Q: What does GGA-PBEsol give for a Cd substitutional on Sn (Cd_Sn) in tetragonal Sr2Pt4Ga3Sn intermetallic (P-4m2) (1 in 4)?
A: The density of states within about 0.4 eV of the Fermi level is 0.501 states/eV per atom.

Q: What does HSE give for orthorhombic AgCd2AlS4 (silver cadmium aluminum sulfide) (Ama2)?
A: The calculated band gap is 2.0 eV.

Task: estimate the GGA-PBEsol result for monoclinic NaLi2Ca6N3Te3 (C2/m) (remark: doubtful: it relaxed to a cell whose proportions differ from the given one's by over 8%).
Answer: calculated band gap 0.2 eV

Q: What does TASK give for the (010) face of diaspore-type HGaO2 (7.4 Å film)?
A: The ionization energy is 6.8 eV.

Task: estimate the r2SCAN+SOC result for the (101) face of tetragonal Ta2NbAl2 intermetallic (P4/mbm) (12.4 Å film) (remark: doubtful: it includes the strain energy of another functional's geometry).
Answer: surface energy 2.6 J/m2

Q: What does PET-OMAD-S (machine-learned potential) give for monoclinic MgPb3S4 (magnesium lead sulfide) (C2/m)?
A: The volume is 24 Å³/atom.

Q: What does GGA-PBEsol give for a Nb substitutional on Zr (Nb_Zr) (12-fold site) in trigonal Zr6SiSb2 (P31m) (1 in 18)?
A: The substitution energy is 0.7 eV.

Q: What does GGA-PBEsol give for the (110) surface of InAlAsSb (Pmn21) (7.5 Å film)?
A: The ionization energy is 5.0 eV.

Q: What does HSE give for the (100) face of tetragonal CaRhSi (calcium rhodium silicide) (P4/nmm) (8.2 Å film) (remark: doubtful)?
A: The work function is 3.5 eV.

Q: What does HSE give for the (10-10) surface of Ca4RhAu3 (R-3m) (7.2 Å film) (remark: doubtful)?
A: The density of states within about 0.2 eV of the Fermi level is 0.255 states/eV per atom.

Q: What does GAM give for monoclinic CdHgZn2Te2Se2 (Pm)?
A: The transverse speed of sound in a polycrystal is 1.656 km/s and the elastic Debye temperature is 174.0 K.

Task: estimate the LDA result for the (010) face of monoclinic NaHgSe (sodium mercury selenide) (C2/m) (8.0 Å film).
Answer: electron affinity 3.5 eV